Computed values

We ran LAK on r2SCAN geometries on a Ga atom (neighbours O at 1.82, 1.82 and 1.89 Å; nearest metal In at 2.81 Å; 1.9 Å from the defect) with the most spin in its sphere at an O vacancy holding one H (charge 0; as H on metal; the missing O was bonded to 2 In, 1 Ga and 1 Zn; nearest metals Zn at 1.9 Å, Ga at 1.9 Å, In at 2.0 Å, In at 2.4 Å and Zn at 3.2 Å) in InGaZnO4 quenched into the amorphous state at 3 K ps⁻¹ (remark: not checked against measurements; a learned potential made the glass; it may ionize in a larger cell; the isotropic part lacks core polarization; this form is never the stable one in HSE06) and found that its isotropic average Tr(A)/3 of the ⁶⁹Ga hyperfine tensor is 1331 MHz, its principal ⁶⁹Ga hyperfine coupling constant of smallest magnitude is 1262 MHz, its ⁶⁹Ga hyperfine principal value (intermediate in magnitude) is 1264 MHz and its largest-magnitude principal component of the gallium-69 hyperfine interaction is 1468 MHz.
We ran LAK on r2SCAN geometries on a Ga atom (neighbours O at 1.81, 1.86, 1.87 and 1.89 Å; nearest metal Ga at 3.09 Å; 5.15 Å from the defect) at an O vacancy holding one H (charge 0; as H on metal; the missing O was bonded to 2 Ga and 1 Zn; nearest metals Ga at 1.6 Å, Ga at 1.8 Å, Zn at 2.2 Å, Ga at 2.9 Å and Ga at 3.1 Å) in amorphous Ga-Zn oxide (Ga:Zn = 5:1) (remark: not checked against measurements; a learned potential made the glass; it may ionize in a larger cell; the isotropic part lacks core polarization; this form is never the stable one in HSE06) and found that its isotropic average Tr(A)/3 of the ⁶⁹Ga hyperfine tensor is 152 MHz, its principal ⁶⁹Ga hyperfine coupling constant of smallest magnitude is 149 MHz, its ⁶⁹Ga hyperfine principal value (intermediate in magnitude) is 150 MHz and its largest-magnitude principal component of the gallium-69 hyperfine interaction is 157 MHz.
We ran HSE06 on r2SCAN geometries on a Ga atom (neighbours O at 1.87, 1.93, 1.96, 1.96 and 2.19 Å; nearest metal Ga at 2.96 Å; 4.47 Å from the defect) at an O vacancy holding two H (charge +1; as one H on metal and a hydroxyl; the missing O was bonded to 3 Ga; nearest metals Ga at 1.9 Å, Ga at 1.9 Å, Ga at 2.5 Å, Ga at 3.3 Å and Ga at 3.5 Å) in Ga2O3 in the amorphous phase (remark: not checked against measurements; a learned potential made the glass; this method's Ga and In couplings were 30 to 70% too small in two measured radicals; the isotropic part lacks core polarization; this form is never the stable one in HSE06) and found that its isotropic average Tr(A)/3 of the ⁶⁹Ga hyperfine tensor is 74.5 MHz, its principal ⁶⁹Ga hyperfine coupling constant of smallest magnitude is 72.9 MHz, its ⁶⁹Ga hyperfine principal value (intermediate in magnitude) is 73.5 MHz and its largest-magnitude principal component of the gallium-69 hyperfine interaction is 77.1 MHz.